Calculations on Ru₃Bi₅ in R-3m with r2SCAN+rVV10 (remark: the magnetic order is undecided) yield a net moment of 0.0 μB/atom.

With derived from G₀W₀@HSE06, we obtain for KTlBiF₆ in P31c a widening of HSE06's gap by G0W0 of 2.00 eV.